Computed values

a-As2Se3, reaction Se-Se + H2 → Se-H + H-Se of one molecule with one Se-Se bond, at one 2.36 Å bond picked as typical, with the attacked Se bonded to 1 Se and 1 As, and the leaving Se to 1 Se and 1 As at an angle of 97° to the bond, at the transition state / r2SCAN+rVV10 (remark: a learned potential made the glass; other bonds change too) / Bader effective charge of the Se being attacked: -0.10 e / Bader charge of the leaving selenium: -0.44 e / Bader effective charge of the attacking H atom from the molecule: -0.13 e / partial charge (Bader) on the transferred H: 0.10 e
a-GeSe2, reaction Se-Se + CH3OH → Se-OCH3 + H-Se of one molecule with one Se-Se bond, at one 2.36 Å bond picked for a low transition state, with the attacked Se bonded to 1 Ge and 1 Se, and the leaving Se to 1 Se and 1 Ge at an angle of 101° to the bond, at the transition state / r2SCAN+rVV10 (remark: a learned potential made the glass; a higher saddle may lie on the way) / Bader effective charge of the Se being attacked: 0.18 e / Bader charge of the leaving selenium: -0.55 e / Bader charge of the oxygen from the molecule: -1.04 e / partial charge (Bader) on the transferred H: 0.43 e